With HSE06 hybrid DFT, we obtain for AgPd2Se3 (space group P-3m1, #164) a calculated least direct gap of 0.39 eV and a calculated band gap with spin-orbit coupling of 0.16 eV.
Calculations on CaGaH5 (space group P21) with HSE06 hybrid DFT yield a calculated least direct gap of 5.33 eV and a calculated band gap with spin-orbit coupling of 5.25 eV.
Calculations on Ag2CdSiTe4 (space group I-4, #82) with HSE06+D3 yield a calculated least direct gap of 1.64 eV, a density of 6.00 g/cm³ and an energy above competing phases of 11 meV/atom.
Calculations on HgCdSeS (space group R3m, #160) with r2SCANh yield a calculated least direct gap of 0.67 eV, a density of 6.47 g/cm³ and an energy above competing phases of 24 meV/atom.
With HSE06 hybrid DFT, we obtain for LaAuO2 (space group R-3m, #166) a calculated least direct gap of 3.82 eV.
With HSE06 hybrid DFT, we obtain for Sn3WO6 (space group C2/c, #15) a calculated least direct gap of 2.66 eV and a calculated band gap with spin-orbit coupling of 2.64 eV.
With HSE06 hybrid DFT, we obtain for AgCuCdGeSe4 (space group I-4, #82) a calculated least direct gap of 1.03 eV and a calculated band gap with spin-orbit coupling of 0.97 eV.
Calculations on MgHgSi2As4 (space group I-4) with r2SCANh yield a calculated least direct gap of 1.64 eV, a calculated band gap with spin-orbit coupling of 1.58 eV, a density of 5.14 g/cm³ and an energy above competing phases of 10 meV/atom.
With HSE06 hybrid DFT, we obtain for NaMgAs (space group P4/nmm) a calculated least direct gap of 1.78 eV and a calculated band gap with spin-orbit coupling of 1.68 eV.
With HSE06 hybrid DFT, we obtain for LaIn3S6 (space group P21/m, #11) a calculated least direct gap of 2.05 eV and a calculated band gap with spin-orbit coupling of 2.00 eV.
Calculations on GaTaO3 (space group R-3, #148) with HSE06 hybrid DFT yield a calculated least direct gap of 2.71 eV.
With HSE06 hybrid DFT, we obtain for Cu5SiO4 (space group P21/c, #14) a calculated least direct gap of 1.82 eV, a density of 5.87 g/cm³ and an energy above competing phases of 171 meV/atom.